Nb3B4 (C2/m), Cd substituting for Nb (7-fold site), 1 in 15 / HSE06 / substitution energy E_sub 4.19 eV
Zn5S2SeTe2 (Cm), I_S (site 1 of 2), 1 in every 6 substituted / PBEsol / substitution energy E_sub 1.92 eV
Ga7AlP4As4 (P3m1), Si_As (site 4 of 4), 1 in every 12 substituted / SevenNet-l3i5+D3(BJ) (machine-learned potential) / substitution energy E_sub 1.23 eV
Sc-Zr compound Sc3Zr (C2/m), Ti_Sc (site 1 of 3), 1 in every 24 substituted / r2SCAN+SOC (remark: doubtful: it includes the strain energy of another functional's geometry) / substitution energy E_sub 0.20 eV
Ge5Si (R32), Sn_Si, 1 in every 8 substituted / r2SCAN / substitution energy E_sub 0.31 eV
Nb-Mo-Cu-Al compound Nb3Mo3CuAl (R3), Pt_Cu, 1 in every 4 substituted / vdW-DF3-opt1 (remark: doubtful: it includes the strain energy of another functional's geometry) / substitution energy E_sub -1.82 eV
Ca-Zn-Al-Sn compound Ca3ZnAl3Sn2 (P31m), Sb_Sn, 1 in every 12 substituted / r2SCAN / substitution energy E_sub -0.57 eV
purple plague (AuAl2) (Fm-3m), Bi substituting for Al, 1 in 32 / rVV10 (remark: doubtful: it includes the strain energy of another functional's geometry) / substitution energy E_sub 1.52 eV
silver aluminum sulfide AgAlS2 (P3m1), Ti_Ag, 1 in every 9 substituted / MS1 (remark: doubtful: it includes the strain energy of another functional's geometry) / substitution energy E_sub -0.06 eV
NbWSi2C4 (P3m1), B_C (next to 1 Si and 3 W), 1 in every 16 substituted / PBEsol / substitution energy E_sub 0.58 eV
ScTiNi4Al2 (P4/mmm), Zr substituting for Ti, 1 in 4 / HSE06 / substitution energy E_sub 0.17 eV
In5GaP4Sb2 (Cm), Mg substituting for In (site 2 of 5), 1 in 15 / MS-PBEl (remark: doubtful: it includes the strain energy of another functional's geometry) / substitution energy E_sub -0.17 eV
calcium platinum gold nitride Ca2PtAuN (P4/mmm), S_N, 1 in every 8 substituted / PET-MAD-S 1.6 (machine-learned potential) / substitution energy E_sub -0.61 eV
Nb-Ag-Ga compound NbAgGa2 (P4/mmm), Ge_Ga, 1 in every 16 substituted / HSE06 / substitution energy E_sub 0.53 eV
strontium lutetium bismuth oxide Sr2LuBiO6 (P21/c), Hf_Lu, 1 in every 4 substituted / LDA (remark: doubtful: it includes the strain energy of another functional's geometry) / substitution energy E_sub -0.93 eV
Zr-Cu-Sn compound ZrCuSn (P-6m2), As_Sn, 1 in every 12 substituted / r2SCAN / substitution energy E_sub -0.50 eV
kotulskite (PdTe), Se_Pd, 1 in every 16 substituted / r2SCAN / substitution energy E_sub 1.80 eV
4H-SiC (P63mc), P substituting for C (site 2 of 2), 1 in 16 / PBEsol+D3 (remark: doubtful) / substitution energy E_sub 2.52 eV
Ag2ZnSiO4 (Pc), As_Si, 1 in every 4 substituted / r2SCAN+rVV10 / substitution energy E_sub 5.24 eV
KNaCuAs (P21/m), Cd substituting for Cu, 1 in 8 / r2SCAN+SOC (remark: doubtful: it includes the strain energy of another functional's geometry) / substitution energy E_sub 0.75 eV
Nb3WSeTe7 (Cm), As_Se, 1 in every 4 substituted / rMS-RPBEl (remark: doubtful: it includes the strain energy of another functional's geometry) / substitution energy E_sub 0.95 eV
keatite (SiO2), As_Si (site 1 of 2), 1 in every 12 substituted / PBEsol / substitution energy E_sub 6.50 eV
nickel oxide NiO2, S_O in a sheet, 1 in every 24 substituted / AM05 (remark: doubtful: it includes the strain energy of another functional's geometry) / substitution energy E_sub 1.00 eV
tantalum germanide TaGe2 (P3212), W_Ta, 1 in every 9 substituted / PBEsol / substitution energy E_sub 1.08 eV
magnetite (Fe3O4) (Fd-3m), Cl_O, 1 in every 16 substituted / r2SCAN / substitution energy E_sub 2.07 eV
Ba2CaBiO6 (R-3), Na substituting for Ca, 1 in 4 / OFR2 (remark: doubtful: it includes the strain energy of another functional's geometry) / substitution energy E_sub 5.03 eV
Sr-Pt-Zn-In compound Sr2Pt3Zn4In (C222), Ni_Zn (site 1 of 3), 1 in every 12 substituted / HSE06 / substitution energy E_sub 1.28 eV
strontium tin oxide SrSnO3 (Imma), Si_O (3-fold site), 1 in every 18 substituted / r2SCAN+D3(BJ) / substitution energy E_sub 8.71 eV
CuGaW2O8 (C2/c), Zn substituting for Ga, 1 in 4 / r2SCAN / substitution energy E_sub 0.60 eV
Cd5ZnS4Te2 (P3m1), Se_Te (site 2 of 2), 1 in every 8 substituted / AM05 (remark: doubtful: it includes the strain energy of another functional's geometry) / substitution energy E_sub -0.69 eV
calcium palladium silicide Ca2Pd3Si (R-3m), Ge_Si, 1 in every 4 substituted / HSE06 / substitution energy E_sub 0.01 eV
Rb2NaCrCl6 (Fm-3m), Zn substituting for Cr, 1 in 4 / PBEsol / substitution energy E_sub 1.42 eV